First-principles data

ordered Hf3Sn0.5Si0.5O8 in C2/m, No. 12 by HSEsol (remark: doubtful: it includes the strain energy of another functional's geometry) => energy of mixing from Hf3SiO8 and Hf3SnO8 in the C2/m structure 21.75 meV/atom